Computed values

| compound | symmetry | case | functional | volume per atom [Å³/atom] |
|---|---|---|---|---|
| CuScCl4 | I-4 | - | DFT-r2SCAN | 26.8 |
| SrCa2SSe2 | Immm | -1.2% biaxial strain in the (001) plane | PET-MAD-S 1.6 (machine-learned potential) | 26.2 |